DFT results

compound & space group & case & method & remark & ²⁹Si A-tensor principal component of least magnitude [MHz] & intermediate-magnitude principal value of the ²⁹Si hyperfine tensor [MHz] & largest-magnitude principal value of the ²⁹Si hyperfine tensor [MHz] \\
\hline
silicon-I & - & Bi on a lattice site, charge 0, spin 1/2, about Td symmetry, nucleus: Si with 4 Si at 2.35 to 2.36 Å, 5.78 Å from the atom with the most spin, mean of 12 alike & HSE06 hybrid DFT & the cell is far too small for this state; the isotropic part lacks core polarization & -19.4 & -19.6 & -19.9 \\
beta-Si3N4 & P63/m & P on Si's site next to Ti on Si's site, charge 0, spin 1/2, about C1 symmetry, nucleus: Si with 4 N at 1.68 to 1.76 Å, 2.99 Å from the atom with the most spin & HSE06 hybrid DFT & the isotropic part lacks core polarization & -11.2 & -12.3 & -13.0 \\
4H-silicon carbide & P6_3mc, No. 186 & complex formed by a Si-on-C antisite defect and substitutional vanadium on the Si site, 4H polytype, charge -1, spin 1, on the quasi-cubic site of C and the quasi-cubic site of Si, about C3v symmetry, nucleus: Si with 3 Si at 2.17 to 2.18 Å and 1 V at 2.28 Å, part of the defect, 2.28 Å from the atom with the most spin & HSE06 hybrid DFT & the isotropic part lacks core polarization & 38.4 & 39.4 & 39.4 \\
alpha-quartz silica & - & complex formed by substitutional C on the Si site and substitutional S on the O site, charge +1, spin 1/2, about C1 symmetry, nucleus: Si with 3 O at 1.61 Å and 1 S at 2.09 Å, 2.09 Å from the atom with the most spin & HSE06 hybrid DFT & the isotropic part lacks core polarization & 26.8 & 27.5 & 28.3 \\
disilicon dinitride oxide (Si2N2O) & Cmc2_1, No. 36 & substitutional Cr on the Si site, charge 0, spin 1, about C1 symmetry, nucleus: Si with 1 O at 1.62 Å and 3 N at 1.71 to 1.73 Å, 3.14 Å from the atom with the most spin & HSE06 hybrid DFT & the isotropic part lacks core polarization & -7.43 & -7.76 & -10.3 \\
hafnon (hafnium silicate) & - & complex formed by substitutional P on the Si site and a Si-on-Hf antisite defect, charge 0, spin 1/2, about C1 symmetry, nucleus: Si with 3 O at 1.75 to 1.78 Å, part of the defect and with the most spin & HSE06 hybrid DFT & the isotropic part lacks core polarization & -2599 & -2602 & -2741 \\